Calculations on a Zn atom (bonded to 4 O; 3.88 Å from the defect) at an O vacancy (charge +2; the missing O was bonded to 4 Zn; nearest metals Zn at 1.9 Å, Zn at 2.0 Å, Zn at 2.2 Å, Zn at 2.5 Å and Zn at 3.4 Å) in amorphous phase of In-Ga-Zn-O with 1:1:4 cation stoichiometry with DFT-r2SCAN (remark: such values missed their lab check; a learned potential made the glass; includes a lasting rearrangement of the glass) yield a quadrupole coupling C_Q of ⁶⁷Zn of 31.3 MHz and a field-gradient asymmetry η of 0.40. Calculations on an O atom (neighbours In at 2.07 Å (which has 5 O), In at 2.21 Å (6 O), In at 2.26 Å (6 O), In at 2.51 Å (5 O); 2.67 Å from the defect) at an O vacancy (charge 0; the missing O was bonded to 4 In; nearest metals In at 1.4 Å, In at 2.0 Å, In at 2.4 Å, In at 2.5 Å and Zn at 3.3 Å) in amorphous In-Zn oxide (In:Zn = 1:1) (1 eV broadening, energy scale calibrated to ZnO's measured peak) with LAK with a full core hole on r2SCAN geometries (remark: such values missed their lab check; a learned potential made the glass) yield an onset of the O K-edge absorption (where the cross-section reaches 0.25 Mb) of 530.75 eV, a centroid of the O K-edge absorption (over 528 to 548 eV) of 538.19 eV, a peak energy of the O K-edge absorption (1st of 4 peaks) of 532.9 eV, a peak energy of the O K-edge absorption (2nd of 4 peaks) of 536.3 eV, a peak energy of the O K-edge absorption (3rd of 4 peaks) of 538.0 eV and a peak energy of the O K-edge absorption (4th of 4 peaks) of 544.7 eV. Calculations on the band of the symmetric Zn-F stretch of F bonded to three Zn (6 modes per cell) on fluorinated wurtzite ZnO(0001), with 5.6 bridging F per nm² (simulation cell of 1.1 nm²) with r2SCAN+rVV10 (remark: not checked against measurements; the slab has an unscreened polarization field; less sure, as it couples to atoms that were held) yield an infrared intensity (per cell, field normal to the surface) of 98 km/mol. Calculations on P42/nmc-phase HfO₂ with 3.12% Mg cation substitution, charge-compensated by vacancies on 1.56% of O sites, plus uncompensated vacancies on another 1.56% of O sites (σ = 0, single SQS configuration, Hf₃₁MgO₆₂) with DFT-r2SCAN (remark: the same calculation in r2SCAN+rVV10 missed its lab check; the tetragonal cell is distorted, and is tetragonal only on average) yield an energy relative to the polar Pca21 phase of 52.9 meV per formula unit. Calculations on the gas-phase dissociative electron attachment e⁻ + MnCp(C2Me2)(CO) → Mn(C2Me2)(CO)⁻ + Cp (C2Me2: 2-butyne) with r2SCAN-D4//ωB97X-D3(BJ) (remark: not checked against measurements; a ground state's spin is unsure) yield a thermochemical threshold energy at 0 K of 2.34 eV. Calculations on N on C's site next to N on C's site in 4H-SiC (P63mc) (4H polytype, charge 0, on the C site with 4 Si at 1.89 Å and the C site with 4 Si at 1.88 to 1.90 Å, atom: N with 4 Si at 1.82 to 2.02 Å, part of the defect) with HSE06 ΔSCF on r2SCAN geometries (remark: such values missed their lab check) yield a core-level N 1s binding-energy shift (relative to N on C's site at charge +1) of -1.06 eV. Calculations on P trapped at a vacancy in Ti (P6₃/mmc, #194) with PBEsol on rescaled r2SCAN geometries (remark: not checked against measurements) yield a log10 of the vacancies per host atom needed to trap half of the P (100 °C) of -44.4, a log10 of the vacancies per host atom needed to trap half of the P (400 °C) of -24.9 and a log10 of the vacancies per host atom needed to trap half of the P (800 °C) of -15.9. With HISS, we obtain for a complex of P incorporated on the Si sublattice and Sn incorporated on the Si sublattice in α-quartz SiO₂ (P3₂21, #154) (M_tot = 1 μ_B at q = 0, M_tot = 0 μ_B at q = -1, metastable state at q = -1) (remark: such values missed their lab check) a vertical emission energy if radiative (electron capture at charge 0) of 1.21 eV, a vertical photoionization energy (electron release from charge -1) of 4.54 eV, a vertical emission energy if radiative (hole capture at charge -1) of 4.44 eV and a vertical photoionization energy (hole release from charge 0) of 7.76 eV.